Calculated properties

1. hexagonal Al2SeS [P-6m2, hexagonal], under 1 GPa pressure: PBE0@PBE calculated band gap 2.5 eV
2. BiNbC2 [P63mc], at 1 GPa: DFT-LDA (remark: doubtful: the gap is so narrow that the bands may be inverted) hole mass (harmonic mean over directions) 0.320 m_e